Q: What does GGA-PBEsol give for InAlTe2 [Cc, monoclinic]?
A: The min. optical phonon freq. at Γ (imag. as negative) is 15.29 cm-1.